Q: What does B2GP-PLYP-D3(BJ)//ωB97X-D3(BJ) give for the gas-phase ion-pair formation e⁻ + CHF=CF → C2F2⁺ + H⁻ + e⁻ (parent molecule: 1,2-difluorovinyl radical) (remark: not checked against measurements)?
A: The 0 K thermochemical limit for the reaction is 13.13 eV.

Task: estimate the LC-ωPBE-D3(BJ)/SMD//B3LYP-D4 result for aqueous-phase scission of the silicon–germanium bond in SiH(SiH$_{3}$)$_{2}$-GeH$_{3}$ (a molecular model for SiGe) by the F⁻ ion (3 additional explicit water molecules, 1 M etchant, associative mechanism) (remark: this method missed its lab check).
Answer: reactant-complex free energy at 25 °C, referenced to the free reactants 33.9 kJ mol⁻¹, Gibbs free energy of the first transition state (Si-F bond formation) relative to the separated reactants at 25 °C 67.1 kJ mol⁻¹, ΔG of the first intermediate (adduct) vs. separated reactants at 25 °C 64.1 kJ mol⁻¹, ΔG(separated reactants → Int2) at 25 °C, with the bond cleaved and a new substituent on the central atom 105.2 kJ mol⁻¹, G$_{rel}$ of TS3 (Si–O formation + H transfer, 25 °C, zero at isolated reactants) 111.3 kJ mol⁻¹ and G$_{rel}$ of the product complex (25 °C, reference: infinitely separated reactants) 8.6 kJ mol⁻¹

Q: What does ωB97X-D3(BJ) give for the gas-phase reaction RuO4 + SiH(OSiH3)3 → RuO2(OSi(OSiH3)3)(OH) (second reactant: a molecular model of a hydride; surface modeled: silica)?
A: The r(H···Si) in the product (cleaved bond) is 3.77 Å, the Mayer bond order (MBO) of the cleaved H–Si bond in the product is 0.00, the d(H–O) of the new bond in the product is 0.97 Å, the MBO of the newly formed H–O bond in the product is 0.93, the d(Si–O) of the new bond in the product is 1.65 Å and the MBO of the newly formed Si–O bond in the product is 1.07.

Q: What does r²SCAN molecular dynamics give for the recoil ejection of OH from the surface of hydroxylated monoclinic ZrO2(-111), with 4.5 bridging OH per nm² (kick along the outward normal to the group OH as a whole, which has 2 O-Zr bonds to the surface and whose O lies 0.39 Å below the highest atom, 1.33 nm² cell at 0 K, one trajectory after a recoil of 6.595 eV) (remark: the fragment may still share charge with the slab where its flight was stopped)?
A: The m(OH) within the atomic spheres at t = 6.37 fs is 0.00 μ_B, the m(OH) within the atomic spheres at t = 13.41 fs is 0.00 μ_B, the m(OH) within the atomic spheres at t = 20.04 fs is 0.00 μ_B, the m(OH) within the atomic spheres at t = 28.89 fs is 0.00 μ_B, the m(OH) within the atomic spheres at t = 39.39 fs is 0.00 μ_B and the m(OH) within the atomic spheres at t = 49.89 fs is 0.00 μ_B.

Task: estimate the r²SCAN-D4//ωB97X-D3(BJ) result for gaseous MoO2Cl(OEt) (name: chloro(ethoxo)dioxomolybdenum) (remark: not checked against measurements; the ion is at best metastable).
Answer: adiabatic ionization energy 10.18 eV

Q: What does r²SCAN+rVV10 give for Y/Ta co-doped tetragonal ZrO$_{2}$ (P42/nmc) with 6.25% Y and 6.25% Ta on the cation sites (fully relaxed Zr$_{28}$Y$_{2}$Ta$_{2}$O$_{64}$ supercell, one special quasi-random structure)?
A: The cell volume normalized per cation site is 33.78 Å3.

Q: What does ωB97X-D3(BJ) give for gaseous AlH(NH2)⁻ (singlet, anion of: amidohydridoaluminium)?
A: The distance between the central Al atom and a coordinating H atom is 1.706 Å, the Al–N distance is 1.854 Å and the H–Al–N interatomic angle is 96 deg.

Task: estimate the ωB97X-D3(BJ) result for the vapor-phase conversion of IrCl(CO)$_{2}$ into IrH$_{2}$Cl(CO)$_{2}$ via H$_{2}$ oxidative addition.
Answer: S(TS) − ΣS(isolated starting reactants) at 298 K and 1 bar for step 2 of 2 on the singlet path -117.7 J/(mol K) and zero-point energy contribution to the transition-state enthalpy relative to the separated reactants (singlet pathway, step 2 of 2) 10.9 kJ mol⁻¹

Task: estimate the r²SCAN ΔSCF on r²SCAN+rVV10 geometries result for a Ta atom (bonded to 5 Cl, and to O of the surface) of intact adsorbed TaCl5 on amorphous Al$_{2}$O$_{3}$ with 7.2 F atoms/nm² (adsorbed at an areal density of 0.90/nm²) (remark: its lab check passed, but had no case like this; one small patch, and a learned potential made the glass; the surface is metastable, as it has a lower form; its calibration, in a metal, may not carry over; a bond of the surface opens; less sure for a transition metal in a compound).
Answer: tantalum 4f7/2 ionisation energy referred to the adsorbate-free surface's vacuum level after calibration against a single measured line 33.31 eV

Q: What does RPBE give for a 5-atom Au cluster on θ-TaN(0001), with a full layer of NH in the places of the next N (lowest form found, unreacted with the surface) (remark: the same calculation in r2SCAN+rVV10 missed its lab check; a larger cell may hold a lower, longer shape; the program warned about an electronic state; an idealized termination)?
A: The E$_{b}$/n relative to isolated adatoms (positive = attractive) is 0.82 eV, the detachment energy of one atom to an isolated adatom is 1.09 eV, the energy per metal atom referenced to the bulk phase of the metal is 0.87 eV, the cluster binding energy per atom with respect to atoms in vacuum (> 0 if bound) is 1.58 eV and the fragmentation energy into adsorbed clusters of 3 and 2 atoms is 0.99 eV.

Task: estimate the HSE06-D3(BJ)//r²SCAN+rVV10 result for the reaction SiHCl(g) → SiHCl* (addition to dangling bonds; the Si atom bridges the two sites) at two bonded surface atoms (bare Si and bare C) on otherwise H-terminated 4H-SiC(11$\bar{2}$0) (1.07 nm² simulation cell) (remark: not checked against measurements).
Answer: product energy referenced to the separated reactants -3.13 eV

Task: estimate the GGA-PBEsol result for the band of the S-H stretch of SH2 bonded to Zn (the 5th highest in wavenumber of 6 such; one mode per cell) on zinc-blende ZnS(110) with 1 ML of H$_{2}$S (one per surface Zn), one-third dissociated into SH and H (slab model with a cell area of 1.2 nm²).
Answer: harmonic normal-mode frequency 2075 cm⁻¹

Task: estimate the r²SCAN+rVV10 result for free-standing wz-AlN(10$\bar{1}$0) (bulk space group P6_3mc, thickness of 6 cation layers) (4 adsorbed H$_{2}$O per face in a 2×1 cell (31 Å²)) (remark: not checked against measurements).
Answer: ⟨q$_{Bader}$⟩ of cations in cation layer 1 (surface layer = 1, average of both faces) 2.45 e, ⟨q$_{Bader}$⟩ of cations in cation layer 2 (surface layer = 1, average of both faces) 2.42 e and ⟨q$_{Bader}$⟩ of cations in cation layer 3 (surface layer = 1, average of both faces) 2.42 e

Task: estimate the harmonic transition-state theory on rev-vdW-DF2 result for MoCl* + H* → Mo* + HCl* on the silicon-terminated (110) surface of Mo$_{5}$Si$_{3}$ (remark: this method missed its lab check on barriers; the saddle is mainly another motion than the bond's breaking).
Answer: 200 °C forward rate constant per site at unit coverages, log10(k/s⁻¹) -12.6, 300 °C forward rate constant per site at unit coverages, log10(k/s⁻¹) -7.9, 400 °C forward rate constant per site at unit coverages, log10(k/s⁻¹) -4.6 and log₁₀(k_−1/s⁻¹), reverse step, per site with θ = 1 for each reacting adsorbate, T = 300 °C 12.8

Q: What does r²SCAN + transition-state theory with a kT/h prefactor give for a defect-free O site near the amorphous Al$_{2}$O$_{3}$/bixbyite In$_{2}$O$_{3}$(001) heterointerface (1.1 Å into the amorphous Al2O3 from interface 2, total charge +1, reaction: O-H → H on another O, sought towards the channel's middle) (remark: one path at one site in one model; not checked against measurements)?
A: The log10 of the backward rate constant in s⁻¹, including ZPE correction, at 125 °C is 10.0 and the log10 of the backward rate constant in s⁻¹, including ZPE correction, at 400 °C is 11.4.

Q: What does PBE0-D3(BJ)/SMD//B3LYP-D4 give for the aqueous cleavage of the Si-N bond of Si(OSiH3)2(OH)-NHSiH3 (a cluster model of silicon oxynitride) by acid hydrolysis with H3O⁺ (3 further explicit waters, etchant at 1 mol/L, associative path) (remark: this method missed its lab check; the change with temperature is unreliable; ωB97M-V's Si-N barriers are far below those from measured etch rates)?
A: The log10 of the pseudo-first-order Eyring rate constant per bond in s⁻¹ at 80 °C and 1 mol/L etchant is 3.2 and the log10 of the pseudo-first-order Eyring rate constant per bond in s⁻¹ at 160 °C and 1 mol/L etchant is 3.1.

Q: What does r²SCAN ΔSCF on r²SCAN+rVV10 geometries give for a Cl atom (bonded to Si of the surface) of reacted GeCl4 (split into Cl3Ge (on Si) and Cl (on Si)) on Si(100)-(2×1), with one H on each dimer atom (coverage 0.85 per nm²) (remark: not checked against measurements; other products may be lower)?
A: The ΔE$_{B}$(Cl 2p3/2) relative to Ge-bonded Cl in GeCl$_{4}$ gas is -2.65 eV, the initial-state part of BE(Cl 2p3/2) − BE(2p3/2 of Ge-bonded Cl in GeCl$_{4}$ gas) is -0.83 eV and the core-hole screening part of the Cl 2p3/2 CLS relative to Cl bonded to Ge in an isolated GeCl$_{4}$ molecule is -1.82 eV.

Task: estimate the r²SCAN-D4//ωB97X-D3(BJ) result for F atom elimination from CH$_{3}$F upon gas-phase electron capture to leave the CH$_{3}$⁻ anion (remark: not checked against measurements).
Answer: 0 K thermochemical limit for the reaction 4.65 eV

Task: estimate the r²SCAN result for P42/nmc Al:ZrO$_{2}$ (6.25% Al on the cation sublattice, 1.56% compensating V_O on the O sublattice, dopants filling adjacent (010) cation planes in sequence, indexed in the polar-phase cell) (no applied stress or strain, modeled with a Zr$_{30}$Al$_{2}$O$_{63}$ cell) (remark: not checked against measurements).
Answer: mean electronic dielectric constant 5.00

Task: estimate the B3LYP-D4/C-PCM result for the second transition state in the aqueous cleavage of the In-O bond of [In(OH)3-OSi(OH)3]⁻ (a cluster model of a silicate of In) by HCl (3 further explicit waters, etchant at 1 mol/L, its parts already together, a path on which the metal first binds the new group; at this point: 2 H transfers).
Answer: interatomic distance r(In-O) for the bond to the departing group 2.210 Å and modulus of the imaginary frequency ω$_{i}$ 325 cm⁻¹

Q: What does HSE06 on r²SCAN geometries give for Ti-doped SnO$_{2}$ (P42/mnm, 4.17% of Sn sites substituted, 1.1×10²¹ cm⁻³) (periodic charge-neutral doping, pristine r2SCAN lattice constants, SOC not included) (remark: not checked against measurements)?
A: The conduction band velocity normalized to the undoped band's at the level one electron per dopant would reach (corrected for the dopant array's band folding) is 0.91, the spectral weight retained by the unfolded CB at the energy that one electron per dopant would fill it to is 78 %, the site-projected CB weight on Ti (at the filling level for 1 electron/dopant) is 7.8 % and the projection of the pristine host conduction band onto the atom the dopant replaces, at the Fermi energy assuming one electron per dopant is 2.3 %.

Task: estimate the r²SCAN result for a Ga atom (bonded to 4 O at 1.83 to 1.88 Å) in In-Ga-Zn oxide (amorphous, 4:2:3 metal atomic ratio) (non-defective cell, melt-quench realization 2) (remark: such values missed their lab check; a learned potential made the glass).
Answer: ⁷¹Ga NMR quadrupolar coupling parameter C_Q 6.3 MHz and EFG asymmetry parameter η 0.59

Q: What does r²SCAN give for wurtzite AlN with Be on 4.17% of the cation sites and Hf on 4.17% of the cation sites (stress-free, one quasi-random Al44Be2Hf2N48 cell)?
A: The c-axis longitudinal acoustic velocity with piezoelectric stiffening is 10.19 km/s.

Task: estimate the r²SCAN result for a Zn-for-Si substitution in α-quartz SiO$_{2}$ (net magnetization 0 μB (q = 0), 1 μB (q = -1)) (remark: the spin is unsure; a lower electronic state was found; one vibration describes it poorly; such values missed their lab check).
Answer: HR factor, q = 0, starting at the q = -1 geometry 5.3, effective vibrational energy ħΩ of the charge 0 state along the 0/-1 configuration coordinate 39 meV, HR factor, q = -1, starting at the q = 0 geometry 240 and effective vibrational energy ħΩ of the charge -1 state along the 0/-1 configuration coordinate 20 meV